Simulation summary

| Formula | System | Method | Result |
|---|---|---|---|
| [FeF₂(H₂O)₄](aq) | octahedral geometry, quintet state | B3LYP-D4/C-PCM with no outer waters | minimum iron-to-fluorine bond distance 1.942 Å; longest Fe–F bond 1.947 Å; minimum Fe–O(H2O) bond distance 2.252 Å; maximum Fe–O(water) bond length 2.302 Å |
| [FeF₃(OH)(H₂O)₂]− in water | distorted octahedral, sextet | B3LYP-D4/C-PCM with no outer waters | minimum iron-to-fluorine bond distance 1.909 Å; longest Fe–F bond 1.918 Å; d(Fe–OH) 1.909 Å; minimum Fe–O(H2O) bond distance 2.280 Å; maximum Fe–O(water) bond length 2.311 Å |